Q: What does r2SCAN give for an O atom (bonded to 1 In and 3 Zn; 3.33 Å from the defect) at an O vacancy (charge 0; the missing O was bonded to 1 Ga and 2 Zn; nearest metals Zn at 1.7 Å, Ga at 1.9 Å, Zn at 2.5 Å, Zn at 3.3 Å and Ga at 3.8 Å) in low-density a-InGaZnO4 (ρ = 5.53 g/cm³) (remark: not checked against measurements; a learned potential made the glass; it may ionize in a larger cell; with the core hole its sign may differ)?
A: The initial-state oxygen 1s core-electron binding energy minus its mean value in the film without defects is -0.03 eV and the O 1s binding energy shift in the initial-state approximation, relative to the same atom without the defect is -0.15 eV.